{"formula": "PuCo₂", "sg": "Fd3̄m, No. 227", "case": "Ru replacing Co (Ru(Co)), 6.25% Ru-doped", "xc": "GGA-PBEsol", "remark": "doubtful", "density of states N(E) averaged over approximately EF ± 0.4 eV [states/eV per atom]": 2.259, "near-EF spin polarization [%]": 71.16, "net spin magnetic moment per cell [μ_B]": 26.18, "largest on-site spin moment [μ_B]": 4.474}
{"formula": "ordered TiMoS₂.₅Te₁.₅", "sg": "P3m1, No. 156", "xc": "rVV10", "density of states N(E) averaged over approximately EF ± 0.4 eV [states/eV per atom]": 0.512}
{"formula": "CoCuSnBi", "sg": "P3m1, No. 156", "case": "neutral Bi interstitial (Biᵢ), 36-atom supercell", "xc": "DFT-LDA", "density of states N(E) averaged over approximately EF ± 0.4 eV [states/eV per atom]": 0.636}
{"formula": "UCu₅", "sg": "F4̄3m, No. 216", "case": "neutral Cu antisite on the U site (Cu(U)), 24-atom supercell", "xc": "AM05", "density of states N(E) averaged over approximately EF ± 0.4 eV [states/eV per atom]": 1.261, "near-EF spin polarization [%]": 57.73, "largest on-site spin moment [μ_B]": 1.574}